r2SCAN+U predicts that F8 In1 Mo1 Na2 in No. 65 has an average molybdenum spin moment with its induced spin polarisation included of 3 μB.
r2SCAN meta-GGA predicts that NbPt4Be3 in P4/mmm has an ε2 at 3 eV excluding the intraband (Drude) term of 16 and an ε2 at 5 eV excluding the intraband (Drude) term of 9.0.
r2SCAN meta-GGA predicts that Cr1 Cu4 Te4 in No. 121 has an average atomic basin volume of copper from Bader analysis of 16.1 Å³, an average atomic basin volume of chromium from Bader analysis of 13.2 Å³ and an average atomic basin volume of tellurium from Bader analysis of 33.2 Å³.
r2SCAN meta-GGA predicts that CaAlCmO4 in No. 107 has an absolute value of eQV_zz/h at the aluminum nucleus of 6.68 MHz and a highest-frequency Al NQR line of 2.00 MHz.